DFT results

Crystal	Symmetry	Method	Remark	ΔE_mix vs. P4/mmm MnRh2Al3 and P4/mmm ReRh2Al3 [meV atom⁻¹]
MnReRh4Al6	I4/mmm, No. 139	revTPSS	doubtful: it includes the strain energy of another functional's geometry	-26.45